Calculated properties

formula; symmetry; system; theory; surface energy [J/m2]
AlFe₁₄Ti; Cmmm; (110) face; r²SCAN; 2.51